Calculations on the (11-20) surface of rhombohedral Pb3SnS3Se in #160 (thickness t = 10.4 Å) with HISS+SOC (remark: doubtful: the cell's symmetry or starting geometry may have kept it from a lower structure) yield a calculated band gap of 1.08 eV.